Calculated properties

* Mn2PuO6 (Pnnm, no. 58): r2SCAN+U average volume per atom 12.3 Å^3/atom
* CsRbReS4 (P2_1/m, no. 11): r2SCAN+rVV10 per-atom electron population of the occupied Cs(5p) states 6.0, band center ε_5p − E_F of occupied Cs states -8.95 eV, per-atom electron population of the occupied Rb(4p) states 6.0, band center ε_4p − E_F of occupied Rb states -11.37 eV, per-atom electron population of the occupied Re(5d) states 5.1, band center ε_5d − E_F of occupied Re states -4.85 eV
* K3Sr2PaTe6 (C2/m, no. 12): r2SCAN+rVV10 shifted to the HSE06 gap refractive index approximately perpendicular to (001) at a wavelength of 589 nm 2.50, refractive index along the b axis at 589 nm 2.64, real part of the refractive index at 589 nm with the electric field 3° off the a axis 2.64
* RbCaAlS3 (Cmcm): HSE calculated electronic band gap 3.62 eV
* TlNb(PO4)2 (C2/m, no. 12): r²SCAN average volume per atom 15.8 Å^3/atom
* Sc5ZrNi6 (Cmmm, no. 65): r²SCAN interband ε_2 averaged over 800–2500 nm 13
* MgGa2Br4 (C2/m, no. 12): r2SCAN+rVV10 calculated direct band gap 3.01 eV
* ZrIrZn11 (C2/m, no. 12): r²SCAN unscreened plasma energy of the conduction electrons 4.08 eV, lowest principal unscreened plasma frequency 3.74 eV, lowest volume plasmon energy E_p 13.83 eV, localized surface plasmon resonance quality factor −ε_1/ε_2 at 633 nm 0.15, total solar absorptance of an opaque surface 38 %, visible light transmission (VLT) through a 10 nm film 25 %